{"compound": "amorphous SiO₂ surface with 4.1 OH groups per nm²", "system": "band of the Si-O stretch of OH bonded to Si (mixed with the motion of the slab's own bonds; 4 modes per cell) at the reacting site before the step O-H* + SiH3(NiPr2) → O-SiH3* + HNiPr2, 1.5 nm² supercell", "method": "r²SCAN+rVV10", "remark": "one small patch, and a learned potential made the glass", "mean length of the stretching bonds [Å]": 1.618, "Cartesian force constant between the bond's two atoms (along the bond) [eV/Å²]": 28.2, "share of the named motion in the band [%]": 79}